formula; symmetry; theory; layer strain upon isolation from the bulk [%]; interlayer spacing in the crystal [Å]; shortest interatomic distance between layers [Å]
PdGe2Te4; R-3m; r2SCAN+rVV10; 0.0; 13.18; 4.04